AsCa3Sb (R-3, rhombohedral) by DFT (r2SCAN) → formation energy from the elements -1.23 eV per atom